Simulation summary

We ran r2SCAN+rVV10 on KTlSn2O6 (No. 225) and found that its density is 7.23 g/cc, its ΔE vs. competing phases is 269 meV atom⁻¹, its atomization energy per atom is 4.11 eV atom⁻¹ and its electronic DOS g(EF) is 0.57 per eV per atom.

We ran r2SCAN on Ag3Sn4SiP6 (No. 121) and found that its density is 5.42 g/cc, its ΔE vs. competing phases is 21 meV atom⁻¹ and its atomization energy per atom is 3.40 eV atom⁻¹.

When SiC3 (No. 58) is calculated with r2SCAN+rVV10, the density is 2.83 g/cc, the ΔE vs. competing phases is 283 meV atom⁻¹, the atomization energy per atom is 6.87 eV atom⁻¹ and the electronic DOS g(EF) is 0.06 per eV per atom.

We ran r2SCAN+rVV10 on Ba(IO3)2 (barium iodate) (No. 14) and found that its density is 4.84 g/cc and its atomization energy per atom is 3.58 eV atom⁻¹. As measured, Ba(IO3)2 (C2/c) has a density of 5.23 g/cm³ (293 K).

When ScTaO4 (scandium orthotantalate) (No. 113) is calculated with r2SCAN, the density is 6.78 g/cc, the ΔE vs. competing phases is 19 meV atom⁻¹ and the atomization energy per atom is 7.35 eV atom⁻¹.

We ran r2SCAN+rVV10 on SrSe3 (No. 113) and found that its density is 5.26 g/cc, its ΔE vs. competing phases is 32 meV atom⁻¹ and its atomization energy per atom is 3.67 eV atom⁻¹.

We ran HSE06 on RhIr2 (No. 12) and found that its density is 19.55 g/cc and its ΔE vs. competing phases is 7 meV atom⁻¹.

When TiBi (No. 129) is calculated with r2SCAN+D4, the density is 8.68 g/cc, the ΔE vs. competing phases is 33 meV atom⁻¹ and the electronic DOS g(EF) is 0.67 per eV per atom.

We ran r2SCAN on Nd2PdSi3 (P6/mmm) and found that its density is 6.33 g/cc, its ΔE vs. competing phases is -81 meV atom⁻¹ and its electronic DOS g(EF) is 0.43 per eV per atom.

When Sr3Ti2O6 (No. 44) is calculated with r2SCAN, the density is 4.89 g/cc, the ΔE vs. competing phases is 24 meV atom⁻¹, the atomization energy per atom is 6.07 eV atom⁻¹ and the electronic DOS g(EF) is 0.15 per eV per atom.

When GeAs (R3m) is calculated with r2SCAN, the density is 4.84 g/cc, the ΔE vs. competing phases is 17 meV atom⁻¹ and the atomization energy per atom is 3.42 eV atom⁻¹. Experimentally, GeAs (tetragonal high-pressure phase (distorted NaCl), quenched, I4mm) has a density of 6.1 g/cm³ (X-ray density).

When MgAl2S4 (magnesium thioaluminate) (No. 220) is calculated with r2SCAN, the density is 1.79 g/cc and the atomization energy per atom is 4.22 eV atom⁻¹.

We ran r2SCAN on Cs3Pt3In5 (P-6m2) and found that its density is 5.25 g/cc, its atomization energy per atom is 3.25 eV atom⁻¹ and its electronic DOS g(EF) is 0.251 per eV per atom.

When GeAsTe3 (R3m) is calculated with r2SCAN+rVV10, the density is 6.35 g/cc, the ΔE vs. competing phases is 33 meV atom⁻¹, the atomization energy per atom is 2.92 eV atom⁻¹ and the electronic DOS g(EF) is 0.48 per eV per atom.

We ran r2SCAN+rVV10 on Tl2PdAs2Se5 (No. 15) and found that its density is 6.71 g/cc, its ΔE vs. competing phases is 45 meV atom⁻¹ and its atomization energy per atom is 3.15 eV atom⁻¹.

We ran r2SCAN on PdGa3 (No. 136) and found that its density is 7.00 g/cc, its ΔE vs. competing phases is 167 meV atom⁻¹, its atomization energy per atom is 3.34 eV atom⁻¹ and its electronic DOS g(EF) is 0.34 per eV per atom.

When PtGe2 (platinum digermanide) (No. 225) is calculated with r2SCAN, the density is 10.38 g/cc, the ΔE vs. competing phases is 67 meV atom⁻¹, the atomization energy per atom is 4.75 eV atom⁻¹ and the electronic DOS g(EF) is 0.37 per eV per atom.

When Mg2InGa4 (No. 139) is calculated with r2SCAN, the density is 5.29 g/cc, the ΔE vs. competing phases is 18 meV atom⁻¹, the atomization energy per atom is 2.57 eV atom⁻¹ and the electronic DOS g(EF) is 0.24 per eV per atom.

When C4H4BBr (No. 18) is calculated with r2SCAN+D4, the density is 1.70 g/cc and the ΔE vs. competing phases is 311 meV atom⁻¹.

We ran rev-vdW-DF2 on As3Se2 (No. 166) and found that its density is 5.71 g/cc, its ΔE vs. competing phases is 49 meV atom⁻¹ and its electronic DOS g(EF) is 0.48 per eV per atom.

When CoNi4Be8 (No. 166) is calculated with r2SCAN, the density is 5.51 g/cc, the ΔE vs. competing phases is 32 meV atom⁻¹, the atomization energy per atom is 4.47 eV atom⁻¹ and the electronic DOS g(EF) is 0.32 per eV per atom.

We ran r2SCAN+rVV10 on SrPdH6 (No. 216) and found that its density is 3.24 g/cc, its ΔE vs. competing phases is 99 meV atom⁻¹ and its atomization energy per atom is 2.83 eV atom⁻¹.

We ran r2SCAN on CaDy3WMn3B16 (No. 6) and found that its density is 7.37 g/cc, its ΔE vs. competing phases is 19 meV atom⁻¹ and its electronic DOS g(EF) is 0.17 per eV per atom.

We ran r2SCAN on V4Mo (No. 166) and found that its density is 7.23 g/cc, its atomization energy per atom is 4.93 eV atom⁻¹ and its electronic DOS g(EF) is 1.23 per eV per atom.